Rh4NbHf5 (P4/mmm, tetragonal) was studied in MACE-MPA-0 (machine-learned potential), where its wavenumber of the lowest-lying optical phonon at the Brillouin zone centre (negative if imaginary) equals 36.17 cm-1.